Crystal; Symmetry; Case; Method; Mean distance to the nearest neighbour [Å]; Distance between the film's outermost nuclei [Å]; Shortest distance between two atoms [Å]
V₂Ni₃(001) slab; Cmcm, #63; film thickness 4.1 Å; PBEsol; 2.318; 1.978; 2.302